Computed values

[r²SCAN on r²SCAN+rVV10 geometries] a-Si4O5N2, one triplet O2 molecule, site: one cell's bottleneck, ring: 6 Si, 1 N, 5 O, center to nearest atom of undisturbed glass: 2.01 Å, shortest contact: O–O 2.48 Å (remark: not checked against measurements; a learned potential made the glass; the search can miss sites where the gas takes an electron or reacts): percolation barrier for permeation through the glass, measured from the free gas = 1.50 eV, E_a for diffusion (highest transition state on the easiest route through the glass vs. the most stable site) = 1.58 eV
[r²SCAN on r²SCAN+rVV10 geometries] methyl-terminated OSG (SiCOH) with Me/Si ≈ 0.67 (Si27C18O45H54 cell), one Xe atom, closest guest–host pair Xe···H at 2.88 Å, in one cell's bottleneck centred 1.74 Å from the nearest atom of the glass without the guest (remark: not checked against measurements; the glass is a bond-switching model; the top is approximate, as no saddle converged): percolation barrier for permeation through the glass, measured from the free gas = 0.48 eV, E_a for diffusion (highest transition state on the easiest route through the glass vs. the most stable site) = 0.55 eV
[rev-vdW-DF2 on r²SCAN+rVV10 geometries] a-SiOₓ (x = 1.75, Si40O70 model), one H2O molecule, passing through a ring of 7 Si and 6 O at one periodic cell's bottleneck, centred 2.37 Å from the nearest atom of the undisturbed structure, closest contact 1.94 Å between H of the gas and O of the glass (remark: not checked against measurements; the glass is a bond-switching model): percolation barrier for permeation through the glass, measured from the free gas = 0.08 eV, E_a for diffusion (highest transition state on the easiest route through the glass vs. the most stable site) = 0.60 eV
[rev-vdW-DF2 on r²SCAN+rVV10 geometries] organosilicate glass (SiCOH) with CH2 as a quarter of its bridges (modelled as Si32C16O48H32), one CO2 molecule, at one cell's bottleneck, in a ring of 8 Si, 2 C and 6 O atoms, centred 1.58 Å from the nearest atom of the undisturbed glass, closest contact O to H 2.32 Å (remark: not checked against measurements; the glass is a bond-switching model): percolation barrier for permeation through the glass, measured from the free gas = 0.57 eV, E_a for diffusion (highest transition state on the easiest route through the glass vs. the most stable site) = 0.93 eV
[PBE0-D3(BJ) on r²SCAN+rVV10 geometries] amorphous SiCN:H with a hydrogen content of 21 at.% (simulation cell Si46N32C26H28), one H2O molecule (remark: not checked against measurements; the glass is a bond-switching model; for the intact gas, which may also react with the glass; may be too low, as a cell with no path isn't counted; in some cells a lower path may be missing): overall permeation barrier along the optimal minimum-energy path (MEP) through the glass, referenced to the isolated gas species (4-cell median) = 0.88 eV, median migration energy E_m of 4 model cells (deepest site to the peak of the lowest-barrier path across the glass) = 1.56 eV
[rev-vdW-DF2 on r²SCAN+rVV10 geometries] hydrogenated amorphous carbon (a-C:H) with 36% H (modelled as C96H54), one H2 molecule, at one cell's bottleneck, centred 1.69 Å from the nearest atom of the undisturbed glass, closest contact H to H 1.77 Å (remark: the same calculation in r2SCAN+rVV10 missed its lab check on average over such films; the glass is a bond-switching model): percolation barrier for permeation through the glass, measured from the free gas = 0.67 eV, E_a for diffusion (highest transition state on the easiest route through the glass vs. the most stable site) = 0.77 eV
[r²SCAN+rVV10] amorphous SiO2 (OH/Si = 1/6, modeled as Si36O75H6), one H2O molecule, passing through a ring of 7 Si and 7 O at one periodic cell's bottleneck, centred 2.25 Å from the nearest atom of the undisturbed structure, closest contact 1.62 Å between H of the gas and O of the glass (remark: not checked against measurements; the glass is a bond-switching model; a lower path may be missing): percolation barrier for permeation through the glass, measured from the free gas = 0.33 eV, E_a for diffusion (highest transition state on the easiest route through the glass vs. the most stable site) = 1.18 eV, zero-point contribution to the permeation barrier = 0.13 eV
[r²SCAN+rVV10] a-HfSiO4, one H2O molecule, closest guest–host pair H···O at 1.70 Å, in one cell's bottleneck centred 1.37 Å from the nearest atom of the glass without the guest (remark: not checked against measurements; a learned potential made the glass; bonds of the glass change; for the intact gas, which may also react with the glass; the barrier is only a lower bound for its path): percolation barrier for permeation through the glass, measured from the free gas = 0.32 eV, E_a for diffusion (highest transition state on the easiest route through the glass vs. the most stable site) = 1.59 eV, zero-point contribution to the permeation barrier = 0.12 eV
[rev-vdW-DF2 on r²SCAN+rVV10 geometries] amorphous SiO2, one HF molecule, at one cell's bottleneck, in a ring of 8 Si and 8 O atoms, centred 2.17 Å from the nearest atom of the undisturbed glass, closest contact H to O 1.58 Å (remark: not checked against measurements; a learned potential made the glass): percolation barrier for permeation through the glass, measured from the free gas = 0.09 eV, E_a for diffusion (highest transition state on the easiest route through the glass vs. the most stable site) = 0.45 eV
[rev-vdW-DF2 on r²SCAN+rVV10 geometries] phosphosilicate glass (P/Si molar ratio 0.125, simulated as Si32P4O74), one Kr atom (remark: not checked against measurements; the glass is a bond-switching model; in some cells the gas only turns or shifts at the saddle, or counted from a lower form of the glass): overall permeation barrier along the optimal minimum-energy path (MEP) through the glass, referenced to the isolated gas species (5-cell median) = 1.58 eV, median migration energy E_m of 5 model cells (deepest site to the peak of the lowest-barrier path across the glass) = 1.82 eV
[r²SCAN on r²SCAN+rVV10 geometries] FSG (SiOF) with 7 at.% F (modeled as Si36F8O68), one Ar atom, passing through a ring of 11 Si and 11 O at one periodic cell's bottleneck, centred 2.1 Å from the nearest atom of the undisturbed structure, closest contact 2.78 Å between Ar of the gas and O of the glass (remark: not checked against measurements; the glass is a bond-switching model): percolation barrier for permeation through the glass, measured from the free gas = 0.88 eV, E_a for diffusion (highest transition state on the easiest route through the glass vs. the most stable site) = 0.93 eV
[rev-vdW-DF2 on r²SCAN+rVV10 geometries] hydrogenated amorphous silicon carbonitride (SiCN:H) with 39% H (modelled as Si36N22C28H54), one HCl molecule, at one cell's bottleneck, in a ring of 13 Si, 10 C and 3 N atoms, centred 1.73 Å from the nearest atom of the undisturbed glass, closest contact H to H 1.98 Å (remark: not checked against measurements; the glass is a bond-switching model; for the intact gas, which may also react with the glass): percolation barrier for permeation through the glass, measured from the free gas = 0.76 eV, E_a for diffusion (highest transition state on the easiest route through the glass vs. the most stable site) = 1.36 eV